DFT results

tetragonal In3P2Sb (I4/mmm) by vdW-DF2 -> atomic volume 27.9 Å3/atom
monoclinic TaNa2CsSe3S (Cm) by B3LYP -> theoretical band gap 3.35 eV
triclinic Nb3O5 (P1) by r2SCAN -> atomic volume 12.0 Å3/atom
tetragonal AuCuK2Cl6 (I4/mmm) by HSE06 -> atomic volume 27.6 Å3/atom